Calculated properties

rubidium manganese aluminum oxide RbMn$_{2}$AlO$_{6}$ (P2/m); r2SCAN+rVV10; elastic shear modulus 41 GPa; Young's modulus (Y) 104 GPa
Ni$_{5}$PtZn$_{2}$ intermetallic (I4/mmm); r2SCAN; elastic shear modulus 77 GPa; Young's modulus (Y) 205 GPa
europium nickel platinum hydride EuNi$_{2}$Pt$_{3}$H$_{3}$ (P6mm); r2SCAN; elastic shear modulus 50 GPa; Young's modulus (Y) 134 GPa
CrFe intermetallic (P4/mmm); PBE; elastic shear modulus 102 GPa; Young's modulus (Y) 266 GPa
Co5O8 (Cmc21); r2SCAN+U; elastic shear modulus 92.4 GPa; Young's modulus (Y) 240 GPa
TlAg$_{2}$SiTe$_{4}$ (I$\bar{4}$2m); r2SCAN; elastic shear modulus 12 GPa; Young's modulus (Y) 32 GPa
GdNiIr$_{4}$ intermetallic (P6$_{3}$/mmc); r2SCAN; elastic shear modulus 101 GPa; Young's modulus (Y) 265 GPa
L21 Pd$_{2}$MnSn; r2SCAN; elastic shear modulus 35 GPa; Young's modulus (Y) 98 GPa
lanthanum molybdenum fluoride LaMoF$_{7}$ (Pmmn); r2SCAN+rVV10; elastic shear modulus 27.7 GPa; Young's modulus (Y) 68.3 GPa
K$_{2}$AgBi intermetallic (P6$_{3}$/mmc); r2SCAN+rVV10; elastic shear modulus 12 GPa; Young's modulus (Y) 30 GPa
LuNi4B (P6/mmm); r2SCAN; elastic shear modulus 86.6 GPa; Young's modulus (Y) 225 GPa
Cs2IrO3 (Immm); r2SCAN+rVV10; elastic shear modulus 20 GPa; Young's modulus (Y) 54 GPa
Y$_{3}$C$_{4}$S (Immm); r2SCAN; elastic shear modulus 56 GPa; Young's modulus (Y) 145 GPa
KPt2P (P63/mmc); r2SCAN; elastic shear modulus 9 GPa; Young's modulus (Y) 26 GPa
ScCoAl$_{5}$ intermetallic (P4/mmm); r2SCAN; elastic shear modulus 81 GPa; Young's modulus (Y) 195 GPa
EuGaAl intermetallic (P6$_{3}$/mmc); r2SCAN; elastic shear modulus 27.9 GPa; Young's modulus (Y) 68 GPa
lutetium copper cobalt oxide Lu$_{2}$CuCoO$_{6}$ (P2$_{1}$/c); r2SCAN; elastic shear modulus 95 GPa; Young's modulus (Y) 247 GPa
NdMn$_{2}$SiC (Cmcm); PBE; elastic shear modulus 84 GPa; Young's modulus (Y) 209 GPa
ilmenite-type sodium niobate; r2SCAN; elastic shear modulus 43.5 GPa; Young's modulus (Y) 112 GPa
Y$_{3}$BiO$_{4}$Br$_{4}$ (P4mm); r2SCAN+rVV10; elastic shear modulus 29.2 GPa; Young's modulus (Y) 70.8 GPa
Al(OH)F$_{2}$ (Cc); r2SCAN; elastic shear modulus 73 GPa; Young's modulus (Y) 160 GPa
cubic potassium bismuthide (Fm$\bar{3}$m); r2SCAN+rVV10; elastic shear modulus 8 GPa; Young's modulus (Y) 20 GPa
Pt$_{2}$HfIn intermetallic (P6$_{3}$/mmc); r2SCAN; elastic shear modulus 49.2 GPa; Young's modulus (Y) 135 GPa
HgTlSi$_{7}$As (P3m1); r2SCAN+rVV10; elastic shear modulus 24.1 GPa; Young's modulus (Y) 60.6 GPa
sodium cerium selenide NaCeSe$_{2}$ (R$\bar{3}$m); PBE; elastic shear modulus 20 GPa; Young's modulus (Y) 50 GPa
orthorhombic Sc3MnC4 (Immm, #71), treated as non-magnetic; r2SCAN; elastic shear modulus 133 GPa; Young's modulus (Y) 324 GPa
RbLi2AuSi4 (Pmmn); r2SCAN+rVV10; elastic shear modulus 15 GPa; Young's modulus (Y) 39 GPa
NbKr2Br5 (P-1), no spin; r2SCAN+rVV10; elastic shear modulus 5 GPa; Young's modulus (Y) 13 GPa
Ce3Si (Pm-3m); r2SCAN; elastic shear modulus 35 GPa; Young's modulus (Y) 86 GPa
Ba$_{3}$Sn$_{2}$O$_{5}$(OH)$_{4}$ (P$\bar{1}$); r2SCAN+rVV10; elastic shear modulus 55.8 GPa; Young's modulus (Y) 140 GPa
nickel rhenium oxide Ni$_{3}$Re$_{4}$O$_{12}$ (Im$\bar{3}$); PBE; elastic shear modulus 91 GPa; Young's modulus (Y) 244 GPa
pyrite-type zinc diselenide (Pa$\bar{3}$); r2SCAN; elastic shear modulus 30 GPa; Young's modulus (Y) 79 GPa